3C-SiC in F-43m, No. 216, Sb-on-C substitution (Sb_{C}), 1E20 defects/cc, defect charge +1, free-carrier scattering off by HSE06 (partly with r2SCAN force constants) + T-matrix and Boltzmann transport (remark: the same calculation in r2SCAN missed its lab check on dopants that give free carriers) => mean phonon-defect scattering rate from the mass change alone (2 THz) 1.3 ns⁻¹, mean phonon-defect scattering rate from the mass change alone (3 THz) 11 ns⁻¹, mean phonon-defect scattering rate from the mass change alone (4 THz) 89 ns⁻¹, mean phonon-defect scattering rate from the mass change alone (6 THz) 290 ns⁻¹, mean phonon-defect scattering rate from the mass change alone (8 THz) 82 ns⁻¹, mean phonon-defect scattering rate from the mass change alone (12 THz) 73 ns⁻¹